Simulation summary

CaGa2As2 [P2/m] by HSE06 => calculated E_g^dir 1.05 eV, bandgap calculated with spin–orbit coupling (SOC) 1.05 eV
beta-Zn3(BO3)(PO4) by HSE06 => calculated E_g^dir 5.29 eV, bandgap calculated with spin–orbit coupling (SOC) 5.18 eV
C5H8O3 [C2/c, No. 15] by HSE06 => calculated E_g^dir 7.98 eV, bandgap calculated with spin–orbit coupling (SOC) 7.98 eV
RuOClF [Imm2, No. 44] by HSE06 => calculated E_g^dir 2.27 eV
Li7B18Cl [Amm2, No. 38] by r2SCAN => calculated E_g^dir 1.47 eV
Tl3BiSb2Te6 [C2/m] by HSE06 => calculated E_g^dir 0.40 eV, bandgap calculated with spin–orbit coupling (SOC) 0.16 eV, calculated spin-orbit-corrected direct band-gap energy 0.16 eV
KMoO2F3 [Imma, No. 74] by r2SCAN => calculated E_g^dir 3.93 eV
ZnNi2TeO6 [Pnnm, No. 58] by HSE06 => calculated E_g^dir 3.16 eV, bandgap calculated with spin–orbit coupling (SOC) 3.12 eV